Q: What does PET-OMat-S (machine-learned potential) give for Pd2GaSi [P4/mmm]?
A: The lowest Γ-point phonon frequency excluding acoustic modes (imaginary reported as negative) is 58.30 cm-1.

Task: estimate the PET-OMAD-S (machine-learned potential) result for GaAlP2 [P2/m].
Answer: atomic volume 21 Å³/atom